Simulation summary

| Crystal | Space group | Functional | Result |
|---|---|---|---|
| tetragonal AgZn3O4 | P4_2/mmc | DFT (r2SCAN) | calculated band gap 0.36 eV |
| monoclinic CuSc2O3(TeO3) | P2_1/c | r2SCAN+rVV10 | largest atomic moment 0.65 μB; magnetisation 0.00 T; lead of parallel spins over the best other order -5 meV per magnetic atom |